DFT results

Compound & Space group & Theory & Remark & Total energy with respect to the P6/mmm structure [meV atom⁻¹] \\
\hline
WO3 & P4/nmm & LDA & - & -35.39 \\
tungsten trisulfide & No. 113 & PBE & - & -179.8 \\
C15 Al$_{2}$Ca & - & rSCAN & doubtful: it includes the strain energy of another functional's geometry & -68.56 \\
body-centered cubic zirconium & - & CHGNet 0.3.0 (machine-learned potential) & - & -35.27 \\
niobium & No. 229 & EAM (force field) & - & -167.3 \\